crystal	symmetry	case	method	result
galena (PbS)	Fm-3m	Re substituting for Pb, 1 in 16	DFT (PBEsol)	a-axis length 5.858 Å; mean dopant-site bond length (CN = 6) 2.455 Å; ΔV_atom/V_atom -2.282 %
rhombohedral Ga4BP4Sb	No. 160	(11-20)-oriented surface, slab thickness = 3.8 Å	DFT-LDA	electron affinity χ 4.2 eV
hexagonal CdBaOSe	No. 186	Cu_Cd defect, 1 in every 8 substituted	vdW-DF2	total spin magnetic moment of the cell 0.999 Bohr magnetons; maximum local spin moment 0.355 Bohr magnetons
VW4CN4	P3m1	neutral W vacancy (site 4 of 4), 40-atom cell	r2SCAN meta-GGA	mean radial shift ⟨Δr⟩ of the defect's first neighbours (negative if inward) 0.050 Å; max. displacement of host atoms 0.115 Å
rhombohedral Ga4NiCo2Ir	No. 166	(11-20)-oriented surface, slab thickness = 10.3 Å	r2SCAN+rVV10	net spin moment 0.3 μB per atom
orthorhombic Ta3ZrC4	No. 47	Hf_Zr defect, 1 in every 4 substituted	WC	electronic DOS in a window of about ±0.4 eV centered on the Fermi energy 0.313 states/eV per atom
Ge4STe3	Cm	neutral Te vacancy (site 1 of 4), 32-atom cell	HSE06 hybrid DFT	theoretical widest gap in the density of states around EF 0.615 eV; theoretical energy gap between occupied and unoccupied states 0.615 eV
monoclinic ZnInScSe3	No. 11	(100)-oriented surface, slab thickness = 14.6 Å	DFT (PBEsol)	ionization potential 4.9 eV